DFT results

MgZn7O8 in Cm was studied in HSE06@PBE, where its calculated bandgap energy equals 2.86 eV.
Within DFT-HSE06, OsTe2Br12 in C2/m is found to have a calculated bandgap energy of 1.12 eV.
MoNi₂Ru₃ in Amm2, no. 38 (uniaxial strain ∥ [100]: -1%) was studied in DFT-HSE06, where its calculated bandgap energy equals 0.00 eV.
KYIn2Cl6 in R3 (R3 order with 60% unlike pairs) was studied in DFT-HSE06 (remark: doubtful: a label or description may not fit the structure that was computed), where its calculated bandgap energy equals 4.38 eV.
Within DFT-HSE06, In2RuAlO6 in R-3 is found to have a calculated bandgap energy of 1.45 eV.
Within N12, Cd₃Hg₅Se₄Te₄ in R3m, no. 160 is found to have a calculated bandgap energy of 0.00 eV.
Within B3LYP, CaO₃Zn₂ in Immm, no. 71 (pressure: 15 GPa) is found to have a calculated bandgap energy of 3.65 eV.
C₆H₂₂Cl₄N₂Sn in P1̄, no. 2 was studied in HSE06+D3(BJ), where its calculated bandgap energy equals 5.72 eV.